Calculated properties

According to r2SCAN, a sheet of AlSe (-0.75% uniaxial strain along a shortest lattice vector) has an average electron effective mass of 0.36 mₑ.